clean InN(0001)-(2×2) with In adatoms, neutral Ga atom on In's site, A = 1.30 nm² per surface cell / HSE06-D3(BJ)//r2SCAN+rVV10 (remark: r2SCAN+rVV10 missed its lab check; its electronic state is in doubt) / segregation energy from the fifth atomic layer to an adatom's place (negative if favourable) 0.98 eV / segregation energy from the fifth atomic layer to the top atomic layer (a threefold site) (negative if favourable) 0.09 eV / segregation energy E_seg in the third atomic layer relative to the fifth (negative if favourable) 0.00 eV